## LaRh3Si2 in P6/mmm, #191, r2SCAN structure
r2SCAN results
Sharvin conductance per unit area through the (0001) plane: 0.673 ×10¹⁵ S/m²
Sharvin conductance per unit area through the (10-10) plane: 0.238 ×10¹⁵ S/m²
Sharvin conductance per unit area through the (11-20) plane: 0.239 ×10¹⁵ S/m²
Sharvin conductance per unit area through the (10-11) plane: 0.571 ×10¹⁵ S/m²

## LuPb3 in Pm-3m, #221, r2SCAN structure
HSE06 results
Sharvin conductance per unit area through the (001) plane: 0.772 ×10¹⁵ S/m²
Sharvin conductance per unit area through the (110) plane: 0.754 ×10¹⁵ S/m²
Sharvin conductance per unit area through the (111) plane: 0.752 ×10¹⁵ S/m²